* triclinic Bi3Ca (P-1): r2SCAN+rVV10 mean Bader basin volume (Ca) 16.3 Å³, mean Bader basin volume (Bi) 37.7 Å³